DFT results

PtNO2F6 (space group Cmmm, No. 65)
functional: HSE06+D3(BJ)
highest spin magnetic moment among all atomic sites: 0.571 μB

Ga4NiCo2Y (space group R-3m, No. 166)
functional: MACE-MPA-0 (machine-learned potential)
E_f: -0.41 eV atom⁻¹

TiZrAg2Y2S8 (space group C2/m, No. 12)
functional: SCAN
remark: doubtful: it includes the strain energy of another functional's geometry
E_f: -1.61 eV atom⁻¹

Mn2Pd3Al (space group P4mm), spins alternating (101) planes
functional: MS-PBEl
remark: doubtful: it includes the strain energy of another functional's geometry
ΔE vs. FM start: -149.9 meV per Mn atom

YOI (space group R-3m, No. 166), -1.2% biaxial strain in the (0001) plane
functional: HSE06+D3(BJ)
calculated minimum direct band gap: 3.276 eV

InO (space group P41212, No. 92)
functional: DFT (LDA)
volume: 21.4 Å3/atom

In4Co3FeTi8 (space group P1, No. 1), at 12 GPa
functional: DFT (LDA)
density of states within about 0.4 eV of the Fermi energy: 0.894 states/eV per atom

Al2Au2Zn2Sr (space group R-3m, No. 166)
functional: PET-OMat-S (machine-learned potential)
remark: without LO-TO splitting
top zone-centre optical mode: 277 cm⁻¹

InTe2 (space group C2/m, No. 12)
functional: RPA@r²SCAN
remark: doubtful: it includes the strain energy of another functional's geometry
E_f: -0.21 eV atom⁻¹

BaRh3Zn2 (space group P6/mmm), -1.2% biaxial strain in the (0001) plane
functional: vdW-DF-C09
volume: 17.5 Å3/atom

AgRbCs4O2Se (space group P4/mmm, No. 123)
functional: DFT-HSE06
E_f: -0.98 eV atom⁻¹

C16H14IN3S2 (space group P1, No. 1), at 3 GPa
functional: r²SCAN+D3(BJ)
d_max from H to its first coordination shell: 1.089 Å
change in cell volume: -14.58 %

Sc2LuY3O9 (space group P3m1, No. 156)
functional: MACE-MPA-0 (machine-learned potential)
frequency of the lowest Γ-point optical mode (negative values denote imaginary frequencies): 58.39 cm⁻¹

Al3Ru2 (space group I4/mmm, No. 139)
functional: DFT-PBEsol
density of states within about 0.2 eV of the Fermi energy: 0.265 states/eV per atom

ordered ScSi0.25Ge0.75 (space group Cm, No. 8)
functional: DFT-PBEsol
bulk modulus B: 101 GPa

Bi3Rh4Ti4As (space group P-43m, No. 215)
functional: DFT-PBEsol
median energy of optical excitations: 2.472 eV